Simulation summary

With PET-MAD-S 1.6 (machine-learned potential), we obtain for Ag5Al4 in P-1 a formation energy of -0.01 eV per atom.

Calculations on Fe4MnNiPt4 in P4mm, no. 99 with MS1 (remark: doubtful: it includes the strain energy of another functional's geometry) yield a formation energy of -0.31 eV per atom.

With AM05, we obtain for F5In2Pd in P4/mmm, no. 123 (+2% biaxial (001) strain at constant perpendicular cell length) a computed band gap of 0.00 eV.

Calculations on ordered PbS0.25Te0.75 in P4/mmm, no. 123 ([001] axis strained uniaxially by +1%) with GLLB-SC yield a computed smallest direct gap of 0.725 eV.

With HSE06, we obtain for BaO3Sb in C2/m, no. 12 (under uniaxial strain of +2.25% in the [001] direction, other dimensions fixed) (remark: doubtful) a hole mass (harmonic mean over directions) of 0.619 m_e.

Calculations on TiNb3CN3 in R3m (-4.5% biaxial strain in the (10-10) plane) with PBEsol yield a volume of 9.8 Å³ per atom.

With SevenNet-l3i5 (machine-learned potential), we obtain for CaHHgP in P63mc, no. 186 a bulk modulus of 61 GPa.

With PBEsol, we obtain for CaCu4MgSb4Sr2 in C2/m, no. 12 (remark: without LO-TO splitting) a highest zone-center phonon frequency of 219 cm⁻¹.

Calculations on V2NbIr3 in P4/mmm with PBEsol yield a formation energy of -0.51 eV per atom.

Calculations on ordered Mg0.25Cd0.25Zn0.25Hg0.25Te in Pmm2, no. 25 ([010] axis strained uniaxially by -1%) with HSE12s yield a computed smallest direct gap of 1.496 eV.

Calculations on Al5Co4Ti in P4/mmm, no. 123 with LDA (remark: doubtful: it includes the strain energy of another functional's geometry) yield a formation energy of -0.62 eV per atom.

When Fe3Ga (Fm-3m) is measured, the ordered moment is 2.18 μB (for Fe, 298 K, site D). Calculations on D019 Fe3Ga in P63/mmc, no. 194 with TASK yield a density of states within about 0.2 eV of the Fermi level of 0.626 states/eV per atom, a spin polarisation near the Fermi level of -44.38 % and a largest spin moment on one atom of 2.606 μB.

Calculations on RuGe2 in P4/mmm with r2SCAN yield a density of 8.464 g/cm³, a mean distance to the nearest neighbour of 2.505 Å, a lattice constant a of 2.968 Å, a lattice constant c of 5.486 Å and a mean distance from the Ge site to its 5 nearest neighbours of 2.562 Å.

Calculations on C2Mo2Ta in R-3m, no. 166 with r²SCAN+rVV10 yield a volume of 11.9 Å³ per atom.

Calculations on Al2CoNi in P4/mmm, no. 123 with LDA+SOC yield a computed band gap of 0.00 eV.

Calculations on KPb3 in R-3m, no. 166 with PET-OMAD-S (machine-learned potential) yield a lowest optical phonon at the zone centre (negative if imaginary) of -35.82 cm⁻¹.